First-principles data

Formula & Space group & Theory & Volume [Å³/atom] \\
\hline
NbWO4 & P2_1, monoclinic & r2SCAN meta-GGA & 11 \\
Rb2Mn2HCl5 & P4/mmm, tetragonal & r2SCAN+U+rVV10 & 23 \\
LiAc2OsO6 & P2_1/c, monoclinic & r2SCAN meta-GGA & 13 \\
YCrVO7 & P1, triclinic & r2SCAN+U & 16 \\